Crystal, Space group, System, Method, Remark, Formation energy [eV]
CaRhGa3, I4mm, "neutral Ga-on-Rh antisite, 25-atom cell, from the pure elements", LDA, doubtful: it includes the strain energy of another functional's geometry, 0.65
tetragonal Ta-Mo compound Ta3Mo, I4/mmm, "neutral Ta vacancy defect (site 3 of 3), 32-atom simulation cell, Mo-rich chemical potentials", HSE06, doubtful: it includes the strain energy of another functional's geometry, 2.87